Compound, Space group, System, Theory, Remark, Result
TiPtS2Se2, Pm, -, r2SCAN+D3(BJ), -, directional harmonic mean hole mass ⟨1/mh*⟩⁻¹ 0.906 m_e
AlB2N3, "Imm2, orthorhombic", +1.5% shear strain between [010] and [001], mBJ, -, calculated smallest valence-to-conduction band gap at the same k-point 4.734 eV
ordered GeS0.5Se0.5, "R-3m, rhombohedral", -, PW91, -, average volume per atom 22.0 Å³/atom
ZrTiSi2, Pmc21, +0.5% uniaxial strain along [001], PBEsol, -, longest Si bond length in the first coordination shell 2.862 Å; mean lateral strain ε_lat -0.138 %
B2 CoAl, -, -, LDA, -, average volume per atom 10.9 Å³/atom
Sr2BiNbO6, "Amm2, orthorhombic", -, AM05, -, calculated band gap 3.28 eV
fcc Sc, -, -, LDA (VWN), -, "near-Fermi-level density of states (DOS, window half-width ≈ 0.2 eV) 1.816 states/eV per atom; Fermi-surface average of vF 2.779 10⁵ m/s"
TaWMo3N5, P3m1, -, PET-OMAD-S (machine-learned potential), -, lowest q = 0 optical phonon frequency ν_opt (minus sign if imaginary) 66.98 1/cm
hcp Ag, -, started as hcp, revTPSS, -, "near-Fermi-level density of states (DOS, window half-width ≈ 0.2 eV) 0.289 states/eV per atom; Fermi-surface average of vF 12.87 10⁵ m/s"
ordered In0.4Al0.6As0.4Sb0.6, "Cm, monoclinic", -, r2SCAN, -, calculated band gap 0.93 eV
CoPt2Ni, "I-4m2, tetragonal", -, SevenNet-l3i5 (machine-learned potential), -, "C44 110.5 GPa; Voigt-Reuss-Hill Poisson ratio ν_VRH 0.357; aggregate compressional wave velocity VP 4.634 km/s; speed of sound (shear waves, polycrystal) 2.184 km/s; ΘD (elastic) 307.5 K"
BeZnSeTe, "P3m1, trigonal", "+3% biaxial strain in the (0001) plane, other dimensions held", GLLB-SC, -, CBM effective mass 0.25 m_e
Lu4InNbO10, "Cc, monoclinic", -, PBE, -, D_calc 7.048 g/cc; average nearest-neighbor distance ⟨dNN⟩ 2.025 Å; lattice parameter a 15.07 Å; cell parameter along the b axis 7.115 Å; c 10.96 Å; β (conventional cell) 121.1 deg
Cd5HgS3Te3, "P3m1, trigonal", +1% biaxial strain in the (11-20) plane, r2SCAN, -, strain perpendicular to the (11-20) plane -1.098 %
CdSn3O4, -, "sheet, +2% uniaxial strain in its plane, at right angles to a shortest lattice vector", LDA, doubtful, CBM effective mass 2.16 m_e
SnAsSe3, -, sheet, HSE03, "doubtful: the k-points may have missed a band edge, or a crossing of bands", CBM depth below vacuum 4.41 eV
wurtzite ZnSe, P63mc, +1.5% biaxial strain in the (0001) plane, Stillinger-Weber (force field), -, strain energy 3.646 meV/atom; direction-averaged in-plane stress σip (positive for tension) 1.750 GPa
Ge5C7, "P3m1, trigonal", -, GFN1-xTB (tight binding), -, average volume per atom 11.6 Å³/atom
SnCdS2, "Cm, monoclinic", -, PBE+D3(BJ), -, lowest q = 0 optical phonon frequency ν_opt (minus sign if imaginary) 34.77 1/cm
Si2CN4, Aea2, +1% biaxial strain in the (001) plane, PET-OMAD-S (machine-learned potential), -, average volume per atom 13.6 Å³/atom
Mn6GaSn, "P-6m2, hexagonal", -, PBEsol, -, "near-Fermi-level density of states (DOS, window half-width ≈ 0.2 eV) 1.415 states/eV per atom; spin polarisation near the Fermi level 46.91 %; highest spin magnetic moment among all atomic sites 1.436 μ_B"
Ga5AlAs6, "Cm, monoclinic", -, PBEsol, without LO-TO splitting, highest Γ-point phonon frequency 359 1/cm
LuGaSn, Imma, at 4.5 GPa, PBE, -, longest Sn bond length in the first coordination shell 3.421 Å; relative volume change -7.299 %
MnFeCo2Ni4, "Pmm2, orthorhombic", +1.2% uniaxial strain along [001], PBEsol, -, longest Fe bond length in the first coordination shell 2.475 Å; mean lateral strain ε_lat -0.422 %